DFT results

RhCu4Al5 (P4/m) by HSE06 → calculated band gap 0.0 eV